formula; symmetry; theory; remark; magnetic moment [Bohr magnetons per atom]
Cs6Mn3Cl14; P3, #143; r2SCAN+U+rVV10; the magnetic order is undecided; 0.6